First-principles data

When an O vacancy near the interface of nitrided SiO2 on the polar faces of 4H-SiC (4.3 Å into the amorphous SiO2 from interface 2, the C face, (000-1), of 4H-SiC against nitrided SiO2, at a site bonded to 2 Si) is calculated with HISS (remark: one site in one model; a metastable level in HSE06; not converged with the cell's size; the same calculation in HSE06 missed its lab check), the E(+2/+1) − EV in terms of the 4H-SiC valence band edge is 1.21 eV.